InGaZnO₄ quenched into the amorphous state at 3 K ps⁻¹, Ga atom (bonded to 5 O; 3.93 Å from the defect) at an O vacancy holding two H (charge 0; as two H on metals; the missing O was bonded to 1 In, 1 Ga and 2 Zn; nearest metals Ga at 1.9 Å, Zn at 2.2 Å, In at 2.4 Å, Zn at 2.5 Å and Ga at 3.5 Å) by r2SCAN meta-GGA (remark: such values missed their lab check; a learned potential made the glass) => ⁷¹Ga C_Q 16.3 MHz, electric field gradient asymmetry parameter 0.47